Calculated properties

PBEsol ΔSCF on r2SCAN+rVV10 geometries run on OH-terminated amorphous HfO2 (6.7 OH nm⁻²), surface Hf atom (bonded to 6 O, and to N of the adsorbate; 3.0 Å below the adsorbate-free surface's top heavy atom) beside intact adsorbed aniline, coverage 0.84 per nm² (remark: its lab check passed, but had no case like this; one small patch, and a learned potential made the glass; its calibration, in a metal, may not carry over; less sure for a transition metal in a compound) finished: Hf 4f7/2 BE (vs. E_vac of the adsorbate-free surface, one-point calibration to experiment) = 20.47 eV